First-principles data

Ti5ON4 (space group Immm) was studied in PBEsol, where its electrical resistivity due to phonon scattering at 300 K along the least resistive direction equals 22.11 μΩ cm, its ratio of the resistivity along the least conductive direction to that along the most conductive equals 1.17, its phonon contribution to the electrical resistivity at 77 K (Ziman formula) equals 2.32 μΩ cm, its temperature coefficient of the phonon-limited resistivity at 300 K equals 0.410 % per K, its Drude scattering time τ at 300 K equals 3.7 fs and its DFT-PBEsol intraband plasma frequency equals 7.37 eV.